Computed values

sigma-5 (310)[001] symmetric tilt grain boundary in fcc Ir with Sn impurity, Ir substitutional site, 2.9 Å off the boundary plane, 1 solute/0.94 nm²; r²SCAN (remark: this method missed its lab check); segregation energy from a substitutional site in bulk Ir (negative if bound): 0.05 eV